We ran GGA-PBEsol on the MnP-type PtSi(001) surface (5.9-Å-thick slab) and found that its mean distance to the nearest neighbour is 2.406 Å, its distance between the film's outermost nuclei is 4.867 Å and its shortest distance between two atoms is 2.382 Å.
We ran r²SCAN on the Ti3N2(0001) surface (R-3c) (9.5-Å-thick slab) and found that its mean distance to the nearest neighbour is 2.006 Å, its distance between the film's outermost nuclei is 8.897 Å and its shortest distance between two atoms is 1.919 Å.
When a (10-10) film of MnNbAs2 (~9 Å thick, outermost As replaced by P) is calculated with GGA-PBE, the mean distance to the nearest neighbour is 2.482 Å, the height between the outermost atoms is 8.075 Å and the distance from a replaced site to the nearest atom of the rest of the film is 2.431 Å.
We ran PBE+D3(BJ) on a sheet of rhombohedral MoS2 (2-layer stack) and found that its mean distance to the nearest neighbour is 2.401 Å, its height between the outermost atoms is 9.159 Å and its mean spacing of the layers is 6.024 Å.